Calculated properties

According to DFT-PBEsol, a thin (110)-oriented layer of BaPdS2 (≈11-Å-thick layer) has a calculated electronic band gap of 0.46 eV.

At the HSEsol level, a (110) film of Al2Se3 (about 7 Å thick) shows a calculated electronic band gap of 3.10 eV.

According to DFT-PBEsol, K6O2Se (P-31m) has a calculated electronic band gap of 0.90 eV.

According to DFT-HSE06, a (1 0 1)-oriented surface of Li6S2Se (I4/mmm) (t_film = 15.8 Å) has a calculated electronic band gap of 4.30 eV.